We ran optB88-vdW on tetragonal SrTi2HfO6 (P4/mmm) (under 2 GPa) and found that its density of states within about 0.2 eV of the Fermi energy is 0.478 states/eV per atom.